DFT results

BaYbPBr [R3m, No. 160], (11-20) slab, slab thickness = 4.4 Å | PBE | mean distance to the nearest neighbour: 2.826 Å | distance between the film's outermost nuclei: 2.351 Å | shortest distance between two atoms: 2.711 Å